DFT results

Fe3Sn [P63/mmc] by DFT-PBEsol → unit-cell edge length a 5.352 Å, length of lattice vector c 4.253 Å, density 9.010 g/cm³, mean distance to the closest neighbouring atom 2.499 Å, shortest interatomic contact 2.439 Å; vs observed: a = 5.46 Å (Ni3Sn type, high-temperature phase)